We ran PET-OMat-S (machine-learned potential) on monoclinic Pt3Cd3Ga2 in Pm, no. 6 and found that its formation energy from the elements is -0.29 eV/atom.
When tetragonal YGa2InN4 in I-4m2, no. 119 is calculated with MACE-MPA-0 (machine-learned potential), the formation energy from the elements is -0.34 eV/atom.
We ran DFT-PBE on trigonal ZrSi5C6 in P3m1, no. 156 and found that its formation energy from the elements is -0.15 eV/atom.
When trigonal Ti3Ta3Al2C4 in P3m1, no. 156 is calculated with r2SCAN+rVV10+SOC (remark: doubtful: it includes the strain energy of another functional's geometry), the formation energy from the elements is -0.83 eV/atom.
When monoclinic Cs4Co2O5 in C2/c, no. 15 is calculated with PBE+U, the formation energy from the elements is -1.50 eV/atom.
We ran PET-OMat-S (machine-learned potential) on NiCdIn8 in C222 and found that its formation energy from the elements is -0.01 eV/atom.
When tetragonal Cs2LiBiCl6 in P4/mmm, no. 123 is calculated with DFT (LDA) (remark: doubtful: it includes the strain energy of another functional's geometry), the formation energy from the elements is -1.72 eV/atom.
When orthorhombic W2MoSi6 in C222, no. 21 is calculated with DFT-PBE, the formation energy from the elements is -0.33 eV/atom.